compound  space group  system  functional  remark  result
HfN  Fm3̄m, no. 225  Cd diffusion via vacancies, occupying the N lattice site, associated with a missing N atom  PBEsol on r2SCAN geometries  not checked against measurements; activation energies built on it missed their lab check  activation energy for migration in three dimensions 3.25 eV; highest transition-state energy among the impurity hops, referenced to the ground-state impurity–vacancy complex 2.88 eV
HfO₂(1̄11) (monoclinic, clean surface)  -  band of the Hf-F stretch of F bonded to Hf and Mo (mixed with the Hf-F stretch of F bonded to two Hf; the 3rd highest in wavenumber of 3 such; one mode per cell) at the reacting site after the step MoF6 → MoF5* + F*, 1.3 nm² per periodic cell  DFT-PBEsol  not checked against measurements; other bonds also changed, which the equation doesn't show; the product may have lower forms; less sure, as it couples to atoms that were held; rough, from few k-points  infrared intensity per cell, sum of the two in-plane polarizations 48 km/mol
thermally activated (plasma-free) ALD of Ti₅Si₃ on Ti₅Si₃(0001) exposing both Si and Ti, exposures in the order Ti(CH₃)Cl₃, SiHCl₃, H₂  -  doses: 10 Pa for 2 s then 100 Pa for 10 s then 100 Pa for 10 s, with 5 s purges  a mean-field microkinetic model on optB88-vdW//rev-vdW-DF2 (worse than guessing on published processes)  this model missed its lab check; growth from the precursor alone may be false; the model has no sink for the precursor's carbon, so any that stays limits growth; some by-products' volatility is assumed; saturation is unsure, as dense layers rebuild the surface; etching, with solid TiC favoured; that may be false, as this functional puts deposition too far uphill; the amount may depend on the film's assumed reach; not yet steady  net Si GPC at 400 °C -3.2 atoms/nm²; net Ti GPC at 400 °C -5.3 atoms/nm²
alpha-Al2O3  R-3c  N on O's site next to interstitial Cu, charge -1, spin 1/2, about C1 symmetry, nucleus: O with 3 Al at 1.82 to 1.88 Å and 1 Cu at 2.01 Å, 2.53 Å from the atom with the most spin  PBEsol on HSE06 geometries  this charge is never the stable one  isotropic ¹⁷O hyperfine constant A_iso -146 MHz; uniaxial hyperfine constant b of the oxygen-17 nucleus (A∥ = a + 2b) -15.9 MHz; ¹⁷O quadrupole coupling constant 1.35 MHz; ∫(ρ↑ − ρ↓) dV over the atom's Voronoi cell 0.110 electrons
a-SiO₂ with 1.4 free OH/nm²  -  reaction Si(CF3COO)3* + CF3COOH(g) → Si(CF3COO)4* + H* (on O) at a top Si atom (originally bonded to 4 O), 1.45 nm² slab cell  rev-vdW-DF2//r2SCAN+rVV10  not checked against measurements; a state is an ion pair, not a neutral adsorbed molecule; a state may be metastable; another Si also takes a fifth neighbour, which the equation doesn't show; crowded by its periodic images; one patch of a glass that a learned potential made; the site is in a strained three-membered ring; the surface is metastable, as it has a lower form  reaction energy of the ligand's uptake -0.67 eV
bare monoclinic-phase ZrO₂ (1̄11) substrate  -  P atom (bonded to 3 H, and to Zr of the surface) of intact adsorbed PH3, adsorbed at an areal density of 0.75/nm²  r2SCAN on r2SCAN+rVV10 geometries  -  Q_Bader of P (ground state) 1.43 e; Bader atomic charge q(P) in the core-hole final state, hole charge counted 0.27 e; Bader electron gain ΔN of the adsorbate in response to core ionization (overestimates the transferred charge) 0.19
an O vacancy near the interface of amorphous HfO2 on amorphous In2O3  -  3.7 Å into the amorphous In2O3 from interface 1, at a site bonded to 3 In  TASK  one site in one model; a metastable level in HSE06; the glass itself may hold the carrier; a lower structure may be missing; the same calculation in HSE06 missed its lab check  defect level (+2/+1) above EV of a-In₂O₃ 1.86 eV
amorphous In-Ga oxide (In:Ga = 2:1)  -  O atom (bonded to 3 In and 1 Ga at 1.89 to 2.44 Å), defect-free, quenched sample 7  r2SCAN with semicore states  such values missed their lab check; a learned potential made the glass; the sign means little, as η is near 1  ¹⁷O quadrupolar coupling constant C_Q -2.31 MHz